DFT results

Na2Cd3Se3S (No. 160) by DFT (PBEsol) -> atomic volume 26.8 A^3/atom
InSe (No. 160) by PET-MAD-S 1.6+D3(BJ) (machine-learned potential) -> atomic volume 29.2 A^3/atom